DFT results

Formula	System	Theory	Remark	Result
reaction Al(N(CH3)2)(CH3)* → Al(N(CH3)2)* + CH3* on Mo(111)	-	rev-vdW-DF2	this method missed its lab check	energy barrier for the surface reaction from the adsorbed initial state 0.41 eV
the reaction CCHCHCCCO* → CCHCHCC* + CO* on Rh(211)	-	r2SCAN+rVV10//rev-vdW-DF2	the same calculation in rev-vdW-DF2 missed its lab check; the slab's lower magnetic state isn't used	energy barrier for the surface reaction from the adsorbed initial state 0.32 eV
the reaction CH3C(CH2)NH2* → CH3C(CH)NH2* + H* on Al/Ni-terminated NiAl(110)	-	RPBE//rev-vdW-DF2	-	energy barrier for the surface reaction from the adsorbed initial state 1.16 eV; E_TS − E(gas-phase reactant) 1.01 eV
CH₃NH₂* dissociation to CH₃NH* and H* on the Mo/N termination of β-Mo₂N(001)	-	r2SCAN+rVV10//rev-vdW-DF2	the same calculation in rev-vdW-DF2 missed its lab check	energy barrier for the surface reaction from the adsorbed initial state 1.09 eV; E_TS − E(gas-phase reactant) -0.48 eV
reaction Ru(cymene)(tmm)* → Ru(cyclo[C(CH(CH3)2)CHCHC(CH2)CHCH])(tmm)* + H* on Ru(0001)	cymene: p-cymene, tmm: trimethylenemethane	optB88-vdW//rev-vdW-DF2	the same calculation in rev-vdW-DF2 missed its lab check	energy barrier for the surface reaction from the adsorbed initial state 0.41 eV; E_TS − E(gas-phase reactant) -1.32 eV
the reaction HF* → F* + H* on Si-terminated tetragonal WSi2(112)	-	r2SCAN+rVV10//rev-vdW-DF2	the same calculation in rev-vdW-DF2 missed its lab check	energy barrier for the surface reaction from the adsorbed initial state 0.29 eV; E_TS − E(gas-phase reactant) -0.01 eV
reaction Ir(C2H4)2(acac)* → Ir(CH3C(O)CC(CH3)O)(C2H4)2* + H* on Ir(111)	acac: acetylacetonate	RPBE//rev-vdW-DF2	it probably has a faster way to split; the reactant is unbound in this method, so this means little	energy barrier for the surface reaction from the adsorbed initial state 0.61 eV
the reaction CCCCC* → CCCC* + C* on Al/Co-terminated CoAl(110)	-	r2SCAN+rVV10//rev-vdW-DF2	the same calculation in rev-vdW-DF2 missed its lab check; the slab's lower magnetic state isn't used	energy barrier for the surface reaction from the adsorbed initial state 1.38 eV
the reaction Ta(NH2)F2* → TaF2* + NH2* on N-terminated ε-TaN(10-11)	-	rev-vdW-DF2	this method missed its lab check	energy barrier for the surface reaction from the adsorbed initial state 0.56 eV
cyclo[C(CHCH₂)CHCHCHCH]* → cyclo[C(CCH₂)CHCHCHCH]* + H* on CsCl-type RuSi(110) with mixed Ru/Si termination	-	rev-vdW-DF2	this method missed its lab check; the barrier may be too low, as DFT didn't follow the whole path	energy barrier for the surface reaction from the adsorbed initial state 1.26 eV
decomposition of adsorbed SiIOCH(CH₂N(CH₃)₂)(CH₃) to adsorbed dmap and SiI on Ni-terminated δ-phase Ni₂Si(100) (lattice parameters b < a < c)	dmap: 1-dimethylamino-2-propoxide	optB88-vdW//rev-vdW-DF2	the same calculation in rev-vdW-DF2 missed its lab check; further bonds break past the saddle	energy barrier for the surface reaction from the adsorbed initial state 1.04 eV
elementary step CH₃CH₂C(O)CHCHCHCH* + * → CH₃CHC(O)CHCHCHCH* + H* on Ni(111)	-	r2SCAN+rVV10//rev-vdW-DF2	the same calculation in rev-vdW-DF2 missed its lab check	energy barrier for the surface reaction from the adsorbed initial state 0.39 eV
the reaction W((CH3)3CN)(N(CH3)2)* → W((CH3)3CN)* + N(CH3)2* on W(110)	-	r2SCAN+rVV10//rev-vdW-DF2	the same calculation in rev-vdW-DF2 missed its lab check	energy barrier for the surface reaction from the adsorbed initial state 1.31 eV
SiH₂Cl* → SiHCl* + H* on C49 TiSi₂(021) (Si-terminated, a < c < b setting)	-	r2SCAN+rVV10//rev-vdW-DF2	the same calculation in rev-vdW-DF2 missed its lab check; the barrier may be too low, as DFT didn't follow the whole path	energy barrier for the surface reaction from the adsorbed initial state 0.63 eV
HN(CH₃)₂(ads) → N(CH₃)₂(ads) + H(ads) on TiSi(210) (Si termination, b < c < a setting)	-	rev-vdW-DF2	this method missed its lab check	energy barrier for the surface reaction from the adsorbed initial state 1.12 eV; E_TS − E(gas-phase reactant) -0.30 eV
reaction Al(CH3CH(CH2)CH3)2(iPr-amd)* → Al(CH3CH(CH2)CH3)(iPr-amd)* + CH3CH(CH2)CH3* on Al-terminated θ-CuAl2(001)	iPr-amd: N,N'-diisopropylacetamidinate	RPBE//rev-vdW-DF2	the reactant is unbound in this method, so this means little	energy barrier for the surface reaction from the adsorbed initial state 1.16 eV